Simulation summary

- tetragonal Rb2TeBr6 (space group I4/m): r2SCAN+rVV10 ρ 4.21 g/cm^3, ΔE vs. competing phases -83 meV/atom, E_coh 2.64 eV atom⁻¹
- ZrCu₂Si₂ (space group I4/mmm, tetragonal): r2SCAN ρ 6.40 g/cm^3, ΔE vs. competing phases -24 meV/atom, E_coh 5.06 eV atom⁻¹, density of states at the Fermi energy 0.20 per eV per atom
- BaLuScTe₄ (space group Pnma, orthorhombic): r2SCAN+rVV10 ρ 6.26 g/cm^3, ΔE vs. competing phases 3 meV/atom, E_coh 4.71 eV atom⁻¹
- PrNiH₂ (space group Cmcm, orthorhombic): r2SCAN ρ 6.47 g/cm^3, density of states at the Fermi energy 0.276 per eV per atom